{"compound": "Ti₆Mo₃WRh₂", "space_group": "I4mm", "method": "DFT-LDA", "remark": "doubtful: it includes the strain energy of another functional's geometry", "alloy formation enthalpy from the P4/mmm parent compounds Ti₃Mo₂Rh and Ti₃W₂Rh [meV per atom]": 1.479}